DFT results

amorphous Ru35Nb65 (melt-quenched) was studied in GGA-PBEsol (remark: not fully relaxed; a learned potential made the glass), where its minimum Ru–Ru interatomic distance equals 2.50 Å, its d_min(Ru–Nb) equals 2.43 Å and its minimum Nb–Nb interatomic distance equals 2.55 Å.

Within optB88-vdW//rev-vdW-DF2, C2H2* → CHC* + H* on Al/Cu-terminated θ-CuAl2(101) (remark: not checked against measurements) is found to have a Δ_rE for separately adsorbed species of 0.73 eV.

Within r2SCAN+rVV10, a Cl atom (bonded to 2 Hf of the surface) of reacted SiCl4 (split into Cl3Si (on O) and Cl (on Hf)) on amorphous HfO2 with 6.7 F per nm² (coverage 0.84 per nm²) (remark: one small patch, and a learned potential made the glass; the surface is metastable, as it has a lower form; other products may be lower) is found to have a shortest adsorbate–surface Cl–Hf distance of 2.65 Å, a largest Cl(adsorbate)–Hf(surface) bond distance of 2.72 Å and a vertical position with respect to the top non-H surface atom prior to adsorption of -0.9 Å.

Within PBEsol ΔSCF on r2SCAN+rVV10 geometries, a surface O atom (bonded to H and Si, and to Mo of the adsorbate; 3.4 Å below the adsorbate-free surface's top heavy atom) beside intact adsorbed MoCl5 on α-cristobalite SiO2 (101) with a trimethylsiloxy grafting density of 2.4 nm⁻² and a surface OH density of 2.4 nm⁻² (coverage 0.61 per nm²) (remark: its lab check passed, but had no case like this; one of several forms of this termination) is found to have an O 1s core-level binding energy (CLBE, from the surface's pre-adsorption vacuum level, aligned to one measured peak) of 538.51 eV and an O 1s core-level shift with respect to the substrate line of 1.29 eV.

Within r2SCAN+rVV10, the reaction 1/2 S2(g) → S(surface) on clean ZrN(100) surface after uptake of 7.2 S atoms/nm² (0.84 nm² cell) (remark: not checked against measurements; a rebuilt layer, which a real surface needn't reach; the slab may be too thin) is found to have a mean reaction energy between zero coverage and this coverage of -2.61 eV and a mean reaction energy between 4.8 nm⁻² and this coverage of -2.85 eV.

An O atom (bonded to 2 In and 1 Ga; 3.27 Å from the defect) at an O vacancy (charge +2; the missing O was bonded to 3 In; nearest metals In at 2.7 Å, In at 2.7 Å, Ga at 2.8 Å, In at 2.9 Å and In at 3.2 Å) in amorphous indium-gallium oxide (1:1 In:Ga) was studied in HSE06 on r2SCAN geometries (remark: such values missed their lab check; a learned potential made the glass), where its C_Q(¹⁷O) equals 5.59 MHz.

Within r2SCAN on HSE06 geometries, the Li_Zn–Ag_Zn pair in zinc monoxide (ZnO) (charge -1, spin 1/2, about Cs symmetry, nucleus: O with 2 Zn at 1.92 Å, 1 Ag at 2.02 Å and 1 Li at 2.09 Å, 2.02 Å from the atom with the most spin) (remark: in a test radical the isotropic part was over 25% off the all-electron value) is found to have an isotropic hyperfine parameter a for ¹⁷O of -34.1 MHz and an A_dip(¹⁷O) (A∥ = A_iso + 2A_dip) of -37.0 MHz.

Within HSE, Ga substituting for As near the interface of Al2O3 with the cation-terminated In0.5Ga0.5As(001) surface (8.0 Å into the In0.5Ga0.5As from interface 1, the upper cation-terminated (001) face of In0.5Ga0.5As against Al2O3, at a site bonded to 2 Ga + 2 In) (remark: one site in one model; this method missed its lab check) is found to have an a_iso (69Ga, atom with the most spin, q = -1) of -4.8 MHz.

a single Pb adatom on 1L-WSe2 was studied in r2SCAN+rVV10 (remark: this method missed its lab check on metal adatoms), where its adsorption energy relative to the free atom (negative = bound) equals -0.923 eV.

Within rev-vdW-DF2, the surface reaction CH3CH2OH_ads → CH3CHOH_ads + H_ads on Ru(0001) with 2.0 × 10¹⁴ cm⁻² of preadsorbed CH2CHCHCH2 (1.02 nm² cell) (remark: this method missed its lab check on clean surfaces' barriers) is found to have a barrier height from the adsorbed reactant to the transition state of 0.74 eV and a reverse E_a relative to isolated adsorbed products of 0.94 eV.

Within r2SCAN+rVV10, an SnS-type monolayer of Pb2SeTe (Pb and Se above, Pb and Te below) (relaxed from a polar start) (remark: not checked against measurements) is found to have an E_VBM − E_vac,above at k = 0.89·ΓX of -4.472 eV and a conduction band minimum relative to the vacuum above (at 0.11 of the way from X to S) of -3.139 eV.

An O atom (bonded to 4 Ga at 1.86 to 2.21 Å) in amorphous In-Ga oxide (In:Ga = 1:2) (defect-free, quenched sample 8) was studied in r²SCAN (remark: such values missed their lab check; a learned potential made the glass), where its C_Q(¹⁷O) equals 2.71 MHz and its EFG asymmetry parameter η equals 0.77.

Within HSE06 on r2SCAN geometries, Cd-doped BAs (F-43m, 3.12% of B sites substituted, 1.1×10²¹ cm⁻³) (periodic array of neutral dopants, at the undoped r2SCAN lattice, no spin-orbit coupling) (remark: not checked against measurements; its carriers are neither clearly free nor bound; the valence band edge is ill-defined) is found to have a shift caused by doping in the lowest of the levels split from the top of the valence band of -0.844 eV, a spectral weight (SW) of the lowest of the levels split from the top of the valence band of 26 %, a dopant-induced energy shift of the second-lowest-lying state split from the valence-band edge of 0.397 eV and a spectral weight (SW) of the second lowest of the levels split from the top of the valence band of 70 %.

the gas-phase dissociative ionization e⁻ + Ti(NH2)(NMe2) → Ti(NH2) + NMe2⁺ (rearranged) + 2 e⁻ was studied in PBE0-D3(BJ)//ωB97X-D3(BJ) (remark: not checked against measurements; a structure keeps a stray imaginary mode), where its E_th (thermochemical, 0 K) equals 9.32 eV.

Within optB88-vdW//rev-vdW-DF2, H loss from CoH(PF3)4* to give Co(PF3)4* and H* on the Si-terminated (111) facet of CoSi2 already carrying 6.1 Co adatoms per nm² (1.49 nm² cell) (remark: the same calculation in rev-vdW-DF2 missed its lab check on clean surfaces' barriers; an adsorbed state may be short-lived; the barrier may be far too high, as the path may not begin at the reactant's lowest pose; the program warned about an electronic state; only an estimate, as no saddle converged) is found to have a barrier height from the adsorbed reactant to the transition state of 0.44 eV.

Within ωB97M-V/C-PCM//B3LYP-D4 with no outer waters, the aqueous equilibrium [V(H2O)6]³⁺ + C6H4O2²⁻ ⇌ [V(C6H4O2)(H2O)4]⁺ + 2 H2O (ligand, in any protonation state: catecholate) (remark: the same calculation in ωB97M-V/SMD missed its lab check) is found to have a log10 of the association constant at 25 °C of 62.6.

Within r2SCAN+rVV10 + harmonic transition-state theory on rescaled rev-vdW-DF2 geometries and vibrations, S migration toward the surface in the Si-terminated hexagonal MoSi2(10-11) slab (1.4 S atoms/nm², from its most stable site up to 2.15 Å deep to that on the surface) (remark: not checked against measurements; a host atom moved far off its site; metastable, as a structure with a displaced host atom lies over 1 eV lower; a lower minimum on the inner side makes the barrier from there higher; the saddle leads to a state with a displaced host atom) is found to have a log₁₀(k/s⁻¹) at 200 °C of 11.6, a log₁₀(k/s⁻¹) at 300 °C of 11.8 and a log₁₀(k/s⁻¹) at 400 °C of 12.0.

Within r²SCAN, an O atom (bonded to 4 In; 3.47 Å from the defect) at an O vacancy holding one H (charge -1; as H on metal; the missing O was bonded to 3 In and 1 Ga; nearest metals In at 2.1 Å, In at 2.2 Å, Ga at 2.5 Å, In at 2.7 Å and In at 3.6 Å) in amorphous indium-gallium oxide (3:1 In:Ga) (remark: not checked against measurements; a learned potential made the glass; it may ionize in a larger cell; metals trap two of the electrons, and in HSE06 such forms are almost never as stable as charge +1; without the cell's charged background, about 0.2 eV higher per unit of positive charge; with the core hole its sign may differ) is found to have an initial-state contribution to the O 1s binding energy shift from the average over O atoms in the defect-free film of -0.01 eV and an O 1s BE shift (initial state only, same atom, defective minus pristine) of -0.10 eV.

Within r2SCAN+rVV10, a surface O atom (bonded to Ti, and to Ti of the adsorbate; 0.4 Å above the adsorbate-free surface's top heavy atom) beside the adsorbed product of the step O-Ti(C5Me5)(OMe)2* + H2O → O-Ti(C5Me5)(OH)(OMe)* + MeOH (earlier: Ti(C5Me5)(OMe)3 binds at O-H and loses OMe as MeOH) on TiO2(001) (anatase, hydroxylated, terminal OH at 4.7 nm⁻²) (coverage 0.78 per nm²) (remark: the real surface's full reconstruction is left out; the product may have lower forms) is found to have a r(O-Ti) of 1.84 Å and a bond length between surface O and adsorbate Ti of 1.83 Å.

Within r2SCAN+rVV10, the reaction Ge-Se + H2O → Ge-OH + H-Se of one molecule with one Ge-Se bond in amorphous GeSe2 (at one 2.4 Å bond picked as typical, with the attacked Ge bonded to 4 Se, and the leaving Se to 2 Ge at an angle of 101° to the bond) (remark: not checked against measurements; a learned potential made the glass) is found to have an energy of the unreacted molecule adjacent to the bond vs. the isolated molecule and guest-free glass of -0.40 eV.

Within DD-PBE0 on HSE06 geometries, O on N's site next to Zn on Al's site in wurtzite AlN (space group P63mc) (charge +1, spin 1/2, about Cs symmetry, nucleus: N with 4 Al at 1.88 to 1.90 Å, 2.96 Å from the atom with the most spin) is found to have a ¹⁴N isotropic hyperfine coupling constant of 2.06 MHz, a ¹⁴N anisotropic hyperfine constant b (A∥ = a + 2b) of 2.67 MHz, a ¹⁴N quadrupole coupling constant e²qQ/h of 0.37 MHz and a spin density integrated over the atom's Voronoi cell of 0.047 electrons.

Within HSE06 on r2SCAN geometries, an O atom (bonded to 1 Ga and 3 Zn; 2.55 Å from the defect) at an O vacancy holding one H (charge +1; as H on metal; the missing O was bonded to 2 Ga and 1 Zn; nearest metals Zn at 1.9 Å, Ga at 2.0 Å, Ga at 2.4 Å, Zn at 3.2 Å and Ga at 3.3 Å) in amorphous gallium-zinc oxide (1:2 Ga:Zn) (remark: such values missed their lab check; a learned potential made the glass) is found to have a C_Q(¹⁷O) of 3.52 MHz.

Within r2SCAN molecular dynamics, one impact of a neutral 15 eV Ar atom on slab of Si0.5Ge0.5(100)-(2×1) with one Cl at each end of every surface dimer (incident along the normal, aimed at a point 0.1 Å from the highest atom, which is Cl, on a line that passes 0.10 Å from Cl 2.0 Å above the top and 0.75 Å from Ge at the top, slab at 0 K, depths below the host's highest atom, negative above it) (remark: one trajectory, not a mean) is found to have a distance between the projectile and the closest atom at time 1.3 fs of 3.69 Å, a distance between the projectile and the closest atom at time 8.9 fs of 3.04 Å, a distance between the projectile and the closest atom at time 16.6 fs of 2.40 Å, a distance between the projectile and the closest atom at time 25.1 fs of 1.85 Å, a distance between the projectile and the closest atom at time 29.5 fs of 1.75 Å and a distance between the projectile and the closest atom at time 54.4 fs of 2.58 Å.

The P_Si–Mg_Si pair in β-trisilicon tetranitride (charge 0, spin 1/2, about C1 symmetry, nucleus: N with 3 Si at 1.74 to 1.77 Å, 2.81 Å from the atom with the most spin) was studied in PBEsol on HSE06 geometries, where its ¹⁴N isotropic hyperfine coupling constant equals 4.96 MHz, its ¹⁴N anisotropic hyperfine constant b (A∥ = a + 2b) equals 6.41 MHz, its ¹⁴N quadrupole coupling constant e²qQ/h equals -1.12 MHz and its spin density integrated over the atom's Voronoi cell equals 0.122 electrons.

gaseous Hf(O)H (name: hydridooxohafnium) was studied in r2SCAN-D4//ωB97X-D3(BJ), where its adiabatic electron affinity E_ea equals 1.23 eV.

Within r²SCAN, Al on Si's site next to N on C's site in 4H-SiC (space group P63mc) (4H polytype, charge 0, on the Si site with 4 C at 1.88 to 1.89 Å and the C site with 4 Si at 1.88 to 1.90 Å, atom: C with 3 Si at 1.84 to 1.86 Å and 1 Al at 1.96 Å, 2.0 Å from the defect) is found to have a C Bader charge q (ground state) of -2.78 e and a defect-induced change in the Bader charge on carbon of -0.05 e.

The reaction In-O + H2 → In-H + H-O of one molecule with one In-O bond in In2O3 in non-crystalline form (at one 2.24 Å bond picked as typical, with the attacked In bonded to 6 O, and the leaving O to 4 In at angles of 97°, 99° and 111° to the bond) was studied in PBE0-D3(BJ) on r2SCAN+rVV10 geometries (remark: the same calculation in r2SCAN+rVV10 missed its lab check on reaction energies; a learned potential made the glass; other bonds change too; the search is unsure in glasses with a metal; reducing the cations instead may be far more favourable), where its ΔE_r with respect to the isolated gas molecule and the empty glass host (exothermic if < 0) equals 0.83 eV.

gaseous Hf(OMe)4(py) (name: tetramethoxo(pyridine)hafnium) was studied in ωB97M-V without VV10//ωB97X-D3(BJ) (remark: not checked against measurements), where its mean static electronic polarizability volume α′ equals 25.9 Å3.

Within r2SCAN+rVV10, Pca2₁ ZrO2 with Mg on 3.12% and Mo on 3.12% of the cation sites (stress-free, one quasi-random Zr30MgMoO64 cell, uniform polarization reversal with oxygen crossing the cation planes, through Pbcm) is found to have a volume per cation site (TS) of 32.92 Å3 and a calculated band gap E_g (at the transition state) of 2.11 eV.

C_O-H complex near the a-SiO2/a-InGaZnO4 interface (1.2 Å into the amorphous SiO2 from interface 1) was studied in r²SCAN (remark: one site in one model; one charge is only metastable; the passivant doesn't stay bonded at the defect; a nearby site is lower; a lower state of another sort isn't counted; includes a wider rearrangement of the stack; an unsure charge correction; its depth differs with its charge; the same calculation in HSE06 missed its lab check), where its thermodynamic transition level ε(+3/+2) relative to the valence band maximum of amorphous InGaZnO4 equals 2.27 eV.

Within HISS, an oxygen vacancy near the a-SiO2/β-Ga2O3(-201) interface (1.3 Å into the amorphous SiO2 from interface 2, at a site bonded to 2 Si, Fermi level at the VBM of β-Ga2O3, against O2 molecules) (remark: one site in one model; not checked against measurements) is found to have a formation energy for a defect charge of +2 of -2.45 eV, a formation energy for a defect charge of +1 of 1.96 eV and a formation energy for a defect charge of 0 of 5.70 eV.

A Ru atom (bonded to 5 C, and to 4 Mo of the surface) of intact adsorbed (benzene)(1,3-cyclohexadiene)ruthenium on clean Mo(110) (coverage 0.89 per nm²) was studied in PBEsol ΔSCF on r2SCAN+rVV10 geometries (remark: its lab check passed, but had no case like this; partly dissociated, with a bond stretched by over 18%; its calibration, in a metal, may not carry over; less sure for a transition metal in a compound), where its binding energy of the Ru 3d5/2 photoemission line (zero at the Fermi level, calibrated using one measured line) equals 279.61 eV.